DFT results

* Al4Pd3Ir (P4/mmm, #123): r2SCAN meta-GGA reflectance dip wavelength 480 nm, reflectivity at the dip wavelength 28 %
* Sn4Zn3ScSr2 (P-4m2, #115): r2SCAN meta-GGA reflectance dip wavelength 460 nm, reflectivity at the dip wavelength 47 %
* La4PNSe2 (P2/m, #10): r2SCAN+rVV10 reflectance dip wavelength 670 nm, reflectivity at the dip wavelength 9 %
* In3Rh2Mg4 (C2/m, #12): r2SCAN meta-GGA reflectance dip wavelength 470 nm, reflectivity at the dip wavelength 45 %
* SrPtSb (P-6m2): r2SCAN+rVV10 reflectance dip wavelength 510 nm, reflectivity at the dip wavelength 33 %
* Ga5Ni2Ca (Immm, #71): r2SCAN meta-GGA reflectance dip wavelength 410 nm, reflectivity at the dip wavelength 48 %
* ZrRh2Ir (P4/mmm): r2SCAN meta-GGA reflectance dip wavelength 530 nm, reflectivity at the dip wavelength 45 %
* Mo2C (Pbcn): r2SCAN meta-GGA reflectance dip wavelength 630 nm, reflectivity at the dip wavelength 55 %
* MoNbTaTi (Imm2, #44): r2SCAN meta-GGA reflectance dip wavelength 400 nm, reflectivity at the dip wavelength 51 %
* Sc3IrO (Cmcm): r2SCAN meta-GGA reflectance dip wavelength 460 nm, reflectivity at the dip wavelength 34 %
* NiAs-type nickel bismuthide: r2SCAN meta-GGA reflectance dip wavelength 530 nm, reflectivity at the dip wavelength 52 %
* AlBiSe2 (R-3m, #166): r2SCAN+rVV10 reflectance dip wavelength 670 nm, reflectivity at the dip wavelength 26 %
* HfAsS (Immm, #71): r2SCAN meta-GGA reflectance dip wavelength 400 nm, reflectivity at the dip wavelength 39 %
* Zn2Co2Mn (R-3m, #166): r2SCAN meta-GGA reflectance dip wavelength 520 nm, reflectivity at the dip wavelength 46 %
* Fe8Mn (I4/mmm, #139): r2SCAN meta-GGA reflectance dip wavelength 410 nm, reflectivity at the dip wavelength 52 %
* Pt6Ca2GeP (Pmmn, #59): r2SCAN meta-GGA reflectance dip wavelength 620 nm, reflectivity at the dip wavelength 49 %
* ScYPTe (R3m, #160): r2SCAN meta-GGA reflectance dip wavelength 560 nm, reflectivity at the dip wavelength 31 %
* BiPt2BaSb (P21/m, #11): r2SCAN+rVV10 reflectance dip wavelength 480 nm, reflectivity at the dip wavelength 35 %
* SnRh2Hf2 (P4/mbm, #127): r2SCAN meta-GGA reflectance dip wavelength 450 nm, reflectivity at the dip wavelength 48 %
* AmLiSe2 (R-3m, #166): r2SCAN meta-GGA reflectance dip wavelength 420 nm, reflectivity at the dip wavelength 15 %
* Ba2Au6GaSi (Fm-3m): r2SCAN meta-GGA reflectance dip wavelength 520 nm, reflectivity at the dip wavelength 26 %
* InTi6Sb2 (P-62m, #189): r2SCAN meta-GGA reflectance dip wavelength 520 nm, reflectivity at the dip wavelength 47 %
* Sn2Pt2AcLi (P-3m1, #164): r2SCAN meta-GGA reflectance dip wavelength 440 nm, reflectivity at the dip wavelength 37 %
* Sn4Mg3Ca2 (Cmce, #64): r2SCAN meta-GGA reflectance dip wavelength 580 nm, reflectivity at the dip wavelength 50 %
* Hf5Sc (P-62m, #189): r2SCAN meta-GGA reflectance dip wavelength 660 nm, reflectivity at the dip wavelength 49 %
* MgRu2Al10 (Cmcm): r2SCAN meta-GGA reflectance dip wavelength 690 nm, reflectivity at the dip wavelength 54 %
* Al16Rh7Hf6 (Fm-3m, #225): r2SCAN meta-GGA reflectance dip wavelength 700 nm, reflectivity at the dip wavelength 42 %
* ZrSc2YN4 (R3m, #160): r2SCAN meta-GGA reflectance dip wavelength 630 nm, reflectivity at the dip wavelength 4 %
* AuPdO2 (C2/m, #12): r2SCAN meta-GGA reflectance dip wavelength 460 nm, reflectivity at the dip wavelength 28 %
* ordered Ba0.5Sr0.5ZnSi (P-3m1, #164): r2SCAN meta-GGA reflectance dip wavelength 440 nm, reflectivity at the dip wavelength 33 %
* Pd3RuSc4 (P4/mmm, #123): r2SCAN meta-GGA reflectance dip wavelength 410 nm, reflectivity at the dip wavelength 32 %
* YSc2Cu3 (P4/mmm): r2SCAN meta-GGA reflectance dip wavelength 450 nm, reflectivity at the dip wavelength 30 %